Simulation summary

Task: estimate the optB88-vdW//rev-vdW-DF2 result for the elementary step CHC* + * → CH* + C* on Mo(110) (remark: the same calculation in rev-vdW-DF2 missed its lab check).
Answer: reaction barrier measured from the adsorbed reactant 1.31 eV

Q: What does r²SCAN+rVV10//rev-vdW-DF2 give for the reaction SiBr3Cl* → SiBr3* + Cl* on Si-terminated NbSi2(10-12) (remark: the same calculation in rev-vdW-DF2 missed its lab check; the path may rise further; only an estimate, as no saddle converged)?
A: The reaction barrier measured from the adsorbed reactant is 0.41 eV and the apparent activation energy relative to the gas-phase reactant is -0.10 eV.